scalar-relativistic MP2 gives the Tc + Pt system (two neutral atoms in free space) (head-on approach along the lowest potential curve found, at the stated c.m. energy) (remark: not checked against measurements; lacks spin-orbit coupling, which matters here) a distance of closest approach (at 30 eV) of 1.412 Å.
PBEsol + non-self-consistent spin-orbit coupling on rescaled r2SCAN geometries predicts that a free-standing 0.94 nm diameter [10-10] nanowire of Ru (P63/mmc) (24 atoms per repeat, 300 K, current along the wire) (remark: not checked against measurements; functionals differ widely on its moments) has a ballistic conductance of 6.94 G₀, a ballistic conductance per cross-sectional area of 0.784 ×10¹⁵ S/m², a ratio to the bulk's ballistic conductance per area of 0.557 and a ratio to the bulk's conductivity (at the same constant relaxation time) of 0.158.
DD-PBE0 on HSE06 geometries predicts that Al incorporated on the Hf sublattice (Al(Hf)) in baddeleyite-type HfO2 (charge 0, spin 1/2, about C1 symmetry, nucleus: O with 1 Al at 1.85 Å and 2 Hf at 2.03 to 2.13 Å, 2.65 Å from the atom with the most spin) (remark: a lower, rearranged state exists) has an isotropic ¹⁷O hyperfine coupling a of -6.91 MHz, an axial ¹⁷O hyperfine coupling b (A∥ = a + 2b) of -6.70 MHz, a quadrupole coupling eQVzz/h of ¹⁷O of -1.07 MHz and a net spin on the atom (in its Voronoi cell) of 0.037 electrons.
hybrid DFT (HSE06) predicts that an Fe atom at an interstitial site inside a suspended 2H-WSe2 monolayer (remark: the same atoms are lower as another defect; the spin is unsure; such sites, shapes and spins missed their lab check) has a net spin moment (charge 0) of 2 μB.
transition-state theory with Eckart tunneling on PW6B95-D3(BJ)//ωB97X-D3(BJ) predicts that the gas-phase ligand exchange MoH2Cp2 + Al(CH3)2Cl → MoHCp2Cl + AlH(CH3)2 (remark: not checked against measurements) has a log10 of the rate constant in cm³ molecule⁻¹ s⁻¹ (100 °C, high-pressure limit) of -27.2, a log10 of the rate constant in cm³ molecule⁻¹ s⁻¹ (200 °C, high-pressure limit) of -24.8, a log10 of the rate constant in cm³ molecule⁻¹ s⁻¹ (300 °C, high-pressure limit) of -23.1 and a log10 of the rate constant in cm³ molecule⁻¹ s⁻¹ (400 °C, high-pressure limit) of -22.0.
DFT-PBEsol predicts that the band of the rock of CH3 bonded to N (mixed with the N-C stretch of CH2 bonded to C and N; the higher in wavenumber of 2 such; 3 modes per cell) at the reacting site after the step Ge-H* + Hf(NEtMe)4 → Ge-Hf(NEtMe)3* + HNEtMe on H-terminated Ge(100)-(2×1) (one H per dimer atom) (A_cell = 1.3 nm²) (remark: not checked against measurements; the product may have lower forms) has an infrared intensity (per cell, field normal to the surface) of 30 km/mol.
ωB97M-V/SMD//B3LYP-D4 with 12 explicit outer waters predicts that C6H8N3O2⁻ in aqueous solution (singlet, protonated at ring N; ligand, in any protonation state: L-histidinate) has a mean total intrinsic atomic orbital charge on the outer waters of -0.49 e.
RPBE on r2SCAN geometries predicts that Ti in solid solution in zirconium nitride ZrN (Fm-3m) (element-rich limits at μi = μi(pure element) or where a vacancy formation energy reaches zero, other compounds neglected) (remark: the same calculation in r2SCAN missed its lab check) has an equilibrium activation energy of diffusion by Zr vacancies, from its most stable site (Zr-rich) of 5.55 eV and an equilibrium activation energy of diffusion by Zr vacancies, from its most stable site (N-rich) of 3.58 eV.